First-principles data

Within optB88-vdW, a neutral Sn monovacancy in SnZnCa2 (#123) (32 atoms per supercell, pure elements as reference) (remark: doubtful: it includes the strain energy of another functional's geometry) is found to have a ΔE_f of 1.6 eV.